- Ca3Cu2Ga4 (C2/m): r²SCAN minimum Cu–Ga interatomic distance 2.44 angstrom, minimum Ca–Ga interatomic distance 3.09 angstrom